- high-temperature clinoenstatite (MgSiO3): DFT (PBE) shortest distance from Mg to another atom 2.031 Å